Simulation summary

VAl2Fe (Fmmm) by MACE-MPA-0 (machine-learned potential) (remark: doubtful: the cell and its end members may not have kept one structure) → alloy formation enthalpy from the I4/mmm parent compounds VAl3 and VFe3 1.764 meV atom⁻¹